Task: estimate the G0W0 from r2SCAN result for HfO$_{5}$Sc$_{2}$ (Cmcm) (gap: G0W0, wavelength: 355, thickness: 500).
Answer: computed band gap by G0W0 to which the spectrum is moved 7.37 eV